{"formula": "MnInNO", "sg": "Pmc2_1", "case": "at the lattice parameters of MgInNO", "xc": "HSE", "net magnetization [μB per atom]": 1.25}